When Zn2Ga3AlO8 [R-3m] (+1.5% biaxial strain in the (0001) plane) is calculated with PBEsol, the E(ε) − E(0) is 5.176 meV atom⁻¹ and the half-trace of the in-plane stress tensor (compression negative) is 5.601 GPa.

We ran r2SCAN on SrCaPbTiO6 [I-4] (-0.75% biaxial strain in the (001) plane) and found that its E(ε) − E(0) is 1.193 meV atom⁻¹ and its half-trace of the in-plane stress tensor (compression negative) is -2.010 GPa.

We ran MACE-MPA-0 (machine-learned potential) on PtTi3Si4 [Pm] (under biaxial strain of -1.6% in the (001) plane) and found that its E(ε) − E(0) is 3.605 meV atom⁻¹ and its half-trace of the in-plane stress tensor (compression negative) is -2.293 GPa.

We ran PET-MAD-S 1.6+D3(BJ) (machine-learned potential) on ordered Ge2.5Si0.5N4 [F-43m] (under biaxial strain of -1% in the (001) plane) and found that its E(ε) − E(0) is 2.865 meV atom⁻¹ and its half-trace of the in-plane stress tensor (compression negative) is -4.878 GPa.

When MnB2 [P6/mmm] (under biaxial strain of -3% in the (0001) plane) is calculated with SevenNet-l3i5 (machine-learned potential), the E(ε) − E(0) is 21.73 meV atom⁻¹ and the half-trace of the in-plane stress tensor (compression negative) is -16.37 GPa.

We ran PET-OMat-S (machine-learned potential) on a sheet of MoS2 (-1.2% biaxial strain in its plane) and found that its E(ε) − E(0) is 4.117 meV atom⁻¹ and its mean normal membrane stress (tension positive) is -1.873 N/m.

When SnTi2Ba3O9 [P4/mmm] (under biaxial strain of +1.6% in the (100) plane) is calculated with PBE, the E(ε) − E(0) is 5.784 meV atom⁻¹ and the half-trace of the in-plane stress tensor (compression negative) is 4.399 GPa.

We ran GFN1-xTB (tight binding) on 4H-SiC [P63mc] (-1.6% uniaxial strain along [0001]) and found that its E(ε) − E(0) is 3.950 meV atom⁻¹ and its stress along the uniaxial loading direction (positive for tension) is -7.028 GPa.

We ran PBE+D3(BJ) on InLiO2 [P4/nmm] (under biaxial strain of -0.75% in the (001) plane) and found that its E(ε) − E(0) is 0.821 meV atom⁻¹ and its half-trace of the in-plane stress tensor (compression negative) is -1.321 GPa.

When MoSSe [P-6m2] (under uniaxial strain of -1.6% in the [1-100] direction) is calculated with GFN1-xTB (tight binding) (remark: doubtful: it relaxed to a cell whose proportions differ from the given one's by over 8%), the E(ε) − E(0) is 1.998 meV atom⁻¹ and the stress along the uniaxial loading direction (positive for tension) is -2.147 GPa.

We ran PBE on ordered Sc0.5Al0.5N [C2/m] (-3% strain along [001], no Poisson relaxation) and found that its E(ε) − E(0) is 12.31 meV atom⁻¹ and its stress along the uniaxial loading direction (positive for tension) is -13.49 GPa.

When ordered W0.5Mo0.5N [P-3m1] (under biaxial strain of -2% in the (0001) plane) is calculated with PET-OMat-S (machine-learned potential), the E(ε) − E(0) is 18.06 meV atom⁻¹ and the half-trace of the in-plane stress tensor (compression negative) is -14.72 GPa.

When ordered Sn0.75Ge0.25O2 [Cmmm] (under uniaxial strain of -3% in the [001] direction) is calculated with PET-MAD-S 1.6 (machine-learned potential), the E(ε) − E(0) is 12.09 meV atom⁻¹ and the stress along the uniaxial loading direction (positive for tension) is -11.45 GPa.

We ran PBEsol on SnZnTi6 [P-6m2] (under biaxial strain of +1% in the (11-20) plane) and found that its E(ε) − E(0) is 1.759 meV atom⁻¹ and its half-trace of the in-plane stress tensor (compression negative) is 2.092 GPa.

We ran GFN1-xTB (tight binding) on ordered GaP0.5As0.5 [P3m1] (+3% shear, axes [11-20] and [1-100]) and found that its E(ε) − E(0) is 2.260 meV atom⁻¹ and its tangential stress is 1.051 GPa.

We ran PET-OMat-S (machine-learned potential) on MoFeAs2 [Pmn21] (-4.5% (100) biaxial strain, out-of-plane dimension fixed) and found that its E(ε) − E(0) is 71.28 meV atom⁻¹ and its half-trace of the in-plane stress tensor (compression negative) is -18.30 GPa.